Calculated properties

formula; symmetry; system; theory; remark; result
Mg5Rh4Bi; P4/mmm; Pt substituting for Rh (14-fold site), 1 in 16; DFT-PBEsol; -; substitutional energy -1.01 eV
AlTa(101); I4_1/amd, tetragonal; 10.7 Å slab; optB88-vdW; -; WF 4.40 eV
BiKO2(100); C2/c, monoclinic; 15.9 Å slab; mTASK; -; VBM depth below vacuum 4.90 eV
InAgCu6Ni4Sn4; C2/m; -; DFT-PBEsol; doubtful: the cell and its end members may not have kept one structure; mixing energy relative to AgCu3Ni2Sn2 and InCu3Ni2Sn2 in the R-3m structure 16.95 meV atom⁻¹
Sn2GeSi(010); Pm, monoclinic; H-passivated thin film, t = 6.4 Å; DFT-PBEsol; -; calculated minimum direct energy gap 1.907 eV
SnSrS3(11-20); R-3, rhombohedral; 13.6 Å slab; HSEsol; -; electron affinity χ 4.34 eV
TaTlSe3(010); Pnma, orthorhombic; 7.2 Å slab; HSE12; -; calculated bandgap energy 2.61 eV
Bi2AuSb(10-10); R-3m, rhombohedral; 11.2 Å slab; DFT-r2SCAN; -; surface energy σ 0.46 J m⁻²